{"compound": "V2Ti2BeMgO8", "space_group": "C2221, no. 20", "method": "r²SCAN+U", "decomposition energy (negative if stable) [meV per atom]": 53}
{"compound": "TlBiO2", "space_group": "Pm", "method": "rev-vdW-DF2", "decomposition energy (negative if stable) [meV per atom]": 75}
{"compound": "Ni2TlO4", "space_group": "Fd-3m, no. 227", "method": "r²SCAN", "decomposition energy (negative if stable) [meV per atom]": 19, "N(EF) [per eV per atom]": 0.22}
{"compound": "Sb2Se3", "space_group": "P21/m, no. 11", "method": "r²SCAN+rVV10", "decomposition energy (negative if stable) [meV per atom]": 23}
{"compound": "CrV2Ta3C", "space_group": "Fd-3m, no. 227", "method": "r²SCAN", "remark": "with spin-orbit coupling", "decomposition energy (negative if stable) [meV per atom]": 61}
{"compound": "CuPd3O4", "space_group": "Pnnm", "method": "r²SCAN+U", "decomposition energy (negative if stable) [meV per atom]": 3}
{"compound": "AlPd3Ca3", "space_group": "Cmcm, no. 63", "method": "r²SCAN", "decomposition energy (negative if stable) [meV per atom]": 16, "N(EF) [per eV per atom]": 0.45}
{"compound": "Ti8Fe4GdCa2NaO24", "space_group": "Pmm2, no. 25", "method": "r²SCAN+U", "decomposition energy (negative if stable) [meV per atom]": 13}
{"compound": "AgCl", "space_group": "P4/nmm, no. 129", "method": "r²SCAN+rVV10", "decomposition energy (negative if stable) [meV per atom]": 47}
{"compound": "OsCuRb2O6", "space_group": "I4/mmm, no. 139", "method": "r²SCAN+U", "decomposition energy (negative if stable) [meV per atom]": 118}
{"compound": "HBO2", "space_group": "C2", "method": "r²SCAN", "decomposition energy (negative if stable) [meV per atom]": 50}
{"compound": "AlLi2BTe4", "space_group": "Pc, no. 7", "method": "B3LYP", "remark": "with spin-orbit coupling", "decomposition energy (negative if stable) [meV per atom]": 113}
{"compound": "AgPt5P", "space_group": "P4/mmm, no. 123", "method": "r²SCAN+rVV10", "remark": "with spin-orbit coupling", "decomposition energy (negative if stable) [meV per atom]": 33}
{"compound": "SnHgCaSr", "space_group": "P4/nmm, no. 129", "method": "r²SCAN", "decomposition energy (negative if stable) [meV per atom]": -2}
{"compound": "W2ScC3", "space_group": "P63/mmc, no. 194", "method": "r²SCAN", "remark": "with spin-orbit coupling", "decomposition energy (negative if stable) [meV per atom]": 131}
{"compound": "BiCs3Te3", "space_group": "C2/c, no. 15", "method": "r²SCAN+rVV10", "remark": "with spin-orbit coupling", "decomposition energy (negative if stable) [meV per atom]": 33}